Calculated properties

BaZrO$_{3}$ (barium zirconium oxide) in I4/mcm, shear strain of +2.25% between the [100] and [001] directions / WC (remark: doubtful: the result may have an error that comes from the set-up or the analysis) / m$_{e}$*: 0.50 m_0
CaGeF$_{6}$ in P-31c / r²SCAN / m$_{e}$*: 0.68 m_0
Ba4Zr3O10 in I4/mmm, at 8 GPa / GAM / m$_{e}$*: 0.55 m_0
AlGa$_{4}$PAs$_{4}$ in R3m / r²SCAN / m$_{e}$*: 0.09 m_0
SnS$_{2}$O$_{8}$ in C2/m, external pressure of 1 GPa / rev-vdW-DF2 / m$_{e}$*: 0.75 m_0
Pb2Cd2S3Te in Amm2 / r²SCAN / m$_{e}$*: 0.40 m_0
SrHOBr in P6$_{3}$mc / GGA-PBEsol / m$_{e}$*: 0.34 m_0
CsAlSe$_{2}$ (cesium aluminum selenide) in C2/c / r²SCAN / m$_{e}$*: 0.29 m_0
cubic SrSnO$_{3}$ / GGA-PBEsol / m$_{e}$*: 0.20 m_0
OsP4 in C2221 / TASK / m$_{e}$*: 0.33 m_0
Ba$_{2}$SrV$_{2}$O$_{8}$ (barium strontium vanadium oxide) in R-3m / SOGGA / m$_{e}$*: 1.74 m_0
CdMg$_{5}$SSe$_{5}$ in P3m1 / GGA-PBEsol / m$_{e}$*: 0.20 m_0
Cu$_{3}$AgCd$_{2}$Si$_{2}$Se$_{4}$Te$_{4}$ in C2 / TASK / m$_{e}$*: 0.15 m_0
Sr$_{2}$TeSe$_{2}$ in I4/mmm, external pressure of 1 GPa / AM05 / m$_{e}$*: 0.30 m_0
delta-VPO$_{5}$, uniaxial [001] strain of +2% / GGA-PBEsol / m$_{e}$*: 2.57 m_0
C$_{3}$Se$_{2}$ in Cmce / r²SCAN / m$_{e}$*: 1.06 m_0
BaGa$_{2}$Se$_{4}$ (barium gallium selenide) in Cccm, (010) plane strained biaxially by +1.5% / LDA / m$_{e}$*: 0.39 m_0
SnGe$_{3}$Se$_{2}$Te$_{2}$ in R3m / mBJ / m$_{e}$*: 0.32 m_0
Cu$_{5}$InF$_{8}$ (copper indium fluoride) in C2/m / GGA-PBEsol (remark: doubtful: it relaxed to a cell whose proportions differ from the given one's by over 8%) / m$_{e}$*: 1.92 m_0
Pb$_{4}$Sb$_{6}$S$_{13}$ in P1, external pressure of 0.5 GPa / SG4 / m$_{e}$*: 0.34 m_0
Sc3GaAl2N6 in Cm, -1.6% uniaxial strain along [001] / SCAN / m$_{e}$*: 0.77 m_0
BiSbO$_{4}$ in I4$_{1}$/amd, cell parameters taken from BiVO$_{4}$ / MS0 (remark: doubtful) / m$_{e}$*: 0.84 m_0
Mg$_{4}$ZnS$_{5}$ (magnesium zinc sulfide) in R3m / vdW-DF2 / m$_{e}$*: 0.24 m_0
MgLaLuO$_{4}$ (magnesium lanthanum lutetium oxide) in Aem2, external pressure of 6 GPa / r²SCAN / m$_{e}$*: 1.18 m_0
Ga$_{2}$Se$_{2}$Te in I4$_{1}$md, under biaxial strain of +1% in the (100) plane, other dimensions fixed / GGA-PBEsol (remark: doubtful) / m$_{e}$*: 0.36 m_0
Pb$_{3}$CdSSe$_{3}$ in Imm2 / GGA-PBEsol (remark: doubtful) / m$_{e}$*: 0.17 m_0
SrPdSb$_{2}$O$_{6}$ in R3 / WC / m$_{e}$*: 1.07 m_0
RbKSrCr$_{2}$O$_{8}$ in R3m, (0001) plane strained biaxially by +3% / r2SCAN+rVV10 / m$_{e}$*: 3.00 m_0
AlBN$_{2}$ in Pmm2, external pressure of 2 GPa / revTPSS / m$_{e}$*: 0.46 m_0
KH$_{2}$PO$_{3}$S in Cm, (001) plane strained biaxially by +3% / LAK / m$_{e}$*: 0.45 m_0
C$_{10}$H$_{8}$I$_{2}$F$_{2}$N$_{2}$Pt in P-1, external pressure of 0.5 GPa / LDA (remark: doubtful) / m$_{e}$*: 2.18 m_0
C26H26Br2N2O3 in P-1 / OFR2 (remark: doubtful) / m$_{e}$*: 6.29 m_0